{"formula": "AgTmTe2", "sg": "P-3m1, no. 164", "xc": "derived from HSE06 and from r²SCAN's bands with HSE06's correction to the gap (with spin-orbit coupling)", "remark": "4f levels left out", "bandgap calculated with spin–orbit coupling (SOC) [eV]": 0.91}
{"formula": "PbNb2S4", "sg": "R-3m, no. 166", "xc": "r²SCAN", "magnetic moment [μ_B/atom]": 0.00}